{"compound": "nickel gallium germanide NiGaGe", "space_group": "R-3m", "method": "r2SCAN meta-GGA", "density of states at the Fermi level [per eV per atom]": 0.32}